Simulation summary

compound	case	functional	remark	initial-state In 1s binding-energy shift (relative to its element's mean in the defect-free film) [eV]	initial-state In 1s binding-energy shift (relative to the same atom without the defect) [eV]
non-crystalline In–Ga–Zn oxide with [In]:[Ga]:[Zn] = 10:1:1	In atom (bonded to 6 O; to 5 O without the defect; 3.82 Å from the defect) at an O vacancy (charge 0; the missing O was bonded to 2 In and 1 Ga; nearest metals In at 1.7 Å, Ga at 1.8 Å, In at 2.6 Å, Zn at 3.7 Å and Ga at 3.8 Å)	r2SCAN	not checked against measurements; a learned potential made the glass; with the core hole its sign may differ	0.04	0.50
amorphous In-Ga-Zn oxide (In:Ga:Zn = 4:1:1)	In atom (bonded to 5 O; to 6 O without the defect; 3.64 Å from the defect) at interstitial H (charge -1; as H on metal; nearest metals In at 1.8 Å, Zn at 2.0 Å, In at 2.6 Å, Ga at 3.0 Å and Ga at 3.2 Å)	r2SCAN	not checked against measurements; a learned potential made the glass; usually not the lowest form at this charge; without the cell's charged background, about 0.2 eV higher per unit of positive charge; with the core hole its sign may differ	0.20	-0.11
low-density amorphous structure of InGaZnO$_{4}$ at 5.53 grams per cubic centimetre	In atom (bonded to 5 O; 3.66 Å from the defect) at an O vacancy with one H 4.3 Å away (charge +1; as H on metal; the missing O was bonded to 3 Ga and 1 Zn; the metals nearest to the vacant site are Ga at 2.1 Å, Zn at 2.2 Å, Ga at 2.4 Å, Ga at 2.5 Å and Ga at 3.1 Å)	r2SCAN	not checked against measurements; a learned potential made the glass; the structure isn't a minimum in HSE06; without the cell's charged background, about 0.2 eV higher per unit of positive charge; with the core hole its sign may differ	0.34	0.43
amorphous In-Ga-Zn oxide (In:Ga:Zn = 1:4:1)	In atom (bonded to 5 O; to 6 O without the defect; 2.52 Å from the defect) at an O vacancy holding one H (charge -1; as H on metal; the missing O was bonded to 1 In and 3 Ga; nearest metals Ga at 1.8 Å, Ga at 2.0 Å, In at 2.5 Å, Ga at 2.5 Å and Ga at 3.1 Å)	r2SCAN	not checked against measurements; a learned potential made the glass; metals trap two of the electrons, and in HSE06 such forms are almost never as stable as charge +1; without the cell's charged background, about 0.2 eV higher per unit of positive charge; with the core hole its sign may differ	0.22	0.17
amorphous In-Ga-O with In:Ga = 3:1	In atom (bonded to 5 O; to 6 O without the defect; 2.57 Å from the defect) at an O vacancy holding one H (charge +1; as H on metal; the missing O was bonded to 4 In; nearest metals In at 2.0 Å, In at 2.2 Å, In at 2.4 Å, In at 2.6 Å and In at 3.3 Å)	r2SCAN	not checked against measurements; a learned potential made the glass; without the cell's charged background, about 0.2 eV higher per unit of positive charge; with the core hole its sign may differ	0.29	0.42
non-crystalline In–Ga–Zn oxide with [In]:[Ga]:[Zn] = 3:2:1	In atom (bonded to 6 O; 2.77 Å from the defect) at interstitial H (charge +1; as a hydroxyl; nearest metals Ga at 2.5 Å, In at 2.6 Å, In at 2.7 Å, In at 2.8 Å and In at 2.8 Å)	r2SCAN	not checked against measurements; a learned potential made the glass; without the cell's charged background, about 0.2 eV higher per unit of positive charge; with the core hole its sign may differ	-0.50	0.12
amorphous In-Zn-O with In:Zn = 2:1	In atom (bonded to 6 O; 3.48 Å from the defect) at an O vacancy holding one H (charge +1; as H on metal; the missing O was bonded to 1 In and 2 Zn; nearest metals Zn at 1.9 Å, In at 1.9 Å, Zn at 2.4 Å, In at 3.4 Å and In at 3.5 Å)	r2SCAN	not checked against measurements; a learned potential made the glass; without the cell's charged background, about 0.2 eV higher per unit of positive charge; with the core hole its sign may differ	0.22	0.07
non-crystalline In–Ga–Zn oxide with [In]:[Ga]:[Zn] = 2:3:1	In atom (bonded to 5 O; 3.92 Å from the defect) at an O vacancy holding one H (charge -1; as H on metal; the missing O was bonded to 2 In, 1 Ga and 1 Zn; nearest metals In at 1.7 Å, Zn at 2.2 Å, Ga at 2.3 Å, In at 3.1 Å and Ga at 3.4 Å)	r2SCAN	not checked against measurements; a learned potential made the glass; it may ionize in a larger cell; metals trap two of the electrons, and in HSE06 such forms are almost never as stable as charge +1; without the cell's charged background, about 0.2 eV higher per unit of positive charge; with the core hole its sign may differ	-0.14	0.05
a-In$_{2}$O$_{3}$	In atom (bonded to 5 O; 2.48 Å from the defect) at an O vacancy holding one H (charge +1; as H on metal; the missing O was bonded to 4 In; nearest metals In at 2.1 Å, In at 2.1 Å, In at 2.4 Å, In at 2.5 Å and In at 3.5 Å)	r2SCAN	not checked against measurements; a learned potential made the glass; without the cell's charged background, about 0.2 eV higher per unit of positive charge; with the core hole its sign may differ	0.60	0.34
amorphous In-Zn oxide (In:Zn = 5:1)	In atom (bonded to 5 O; 3.49 Å from the defect) at an O vacancy with one H 2.8 Å away (charge -1; as H on metal; the missing O was bonded to 2 In and 1 Zn; the metals nearest to the vacant site are In at 1.8 Å, Zn at 1.9 Å, In at 2.5 Å, Zn at 2.7 Å and In at 3.6 Å)	r2SCAN	not checked against measurements; a learned potential made the glass; it may ionize in a larger cell; metals trap two of the electrons, and in HSE06 such forms are almost never as stable as charge +1; without the cell's charged background, about 0.2 eV higher per unit of positive charge; with the core hole its sign may differ	0.02	0.01
non-crystalline In–Ga–Zn oxide with [In]:[Ga]:[Zn] = 2:1:3	In atom (bonded to 6 O; 3.62 Å from the defect) at interstitial H (charge -1; as H on metal; nearest metals Zn at 1.9 Å, In at 1.9 Å, Zn at 2.1 Å, Zn at 2.2 Å and In at 3.4 Å)	r2SCAN	not checked against measurements; a learned potential made the glass; usually not the lowest form at this charge; includes a lasting rearrangement of the glass; without the cell's charged background, about 0.2 eV higher per unit of positive charge; with the core hole its sign may differ	0.16	-0.05
non-crystalline In–Ga–Zn oxide with [In]:[Ga]:[Zn] = 3:1:1	In atom (bonded to 6 O; 3.62 Å from the defect) at an O vacancy holding one H (charge -1; as H on metal; the missing O was bonded to 4 In; nearest metals In at 2.1 Å, In at 2.1 Å, In at 2.5 Å, In at 2.6 Å and In at 2.8 Å)	r2SCAN	not checked against measurements; a learned potential made the glass; it may ionize in a larger cell; metals trap two of the electrons, and in HSE06 such forms are almost never as stable as charge +1; without the cell's charged background, about 0.2 eV higher per unit of positive charge; with the core hole its sign may differ	-0.44	-0.08
amorphous In-Zn-O with In:Zn = 1:1	In atom (bonded to 5 O; 3.59 Å from the defect) at interstitial H (charge -1; as a hydroxyl; nearest metals In at 2.6 Å, In at 2.7 Å, In at 3.2 Å, In at 3.2 Å and In at 3.4 Å)	r2SCAN	not checked against measurements; a learned potential made the glass; it may ionize in a larger cell; metals trap two of the electrons, and in HSE06 such forms are almost never as stable as charge +1; without the cell's charged background, about 0.2 eV higher per unit of positive charge; with the core hole its sign may differ	-0.13	0.04
non-crystalline In–Ga–Zn oxide with [In]:[Ga]:[Zn] = 5:1:3	In atom (bonded to 5 O; to 6 O without the defect; 2.17 Å from the defect) at an O vacancy (charge 0; the missing O was bonded to 3 In and 1 Zn; nearest metals Zn at 1.7 Å, In at 2.0 Å, In at 2.2 Å, In at 2.8 Å and Zn at 3.0 Å)	r2SCAN	not checked against measurements; a learned potential made the glass; it may ionize in a larger cell; with the core hole its sign may differ	-0.14	0.27
amorphous In-Zn oxide (In:Zn = 1:3)	In atom (bonded to 6 O; 2.46 Å from the defect) at interstitial H (charge +1; as a hydroxyl; nearest metals Zn at 2.4 Å, In at 2.5 Å, Zn at 2.5 Å, In at 2.6 Å and Zn at 3.0 Å)	r2SCAN	not checked against measurements; a learned potential made the glass; without the cell's charged background, about 0.2 eV higher per unit of positive charge; with the core hole its sign may differ	0.18	0.04
non-crystalline In–Ga–Zn oxide with [In]:[Ga]:[Zn] = 3:1:2	In atom (bonded to 5 O and 1 H; to 6 O without the defect; 2.25 Å from the defect) at an O vacancy holding two H (charge 0; as two H on metals; the missing O was bonded to 4 In; nearest metals In at 2.1 Å, In at 2.2 Å, In at 2.5 Å, In at 2.5 Å and Ga at 3.6 Å)	r2SCAN	not checked against measurements; a learned potential made the glass; with the core hole its sign may differ	0.44	0.46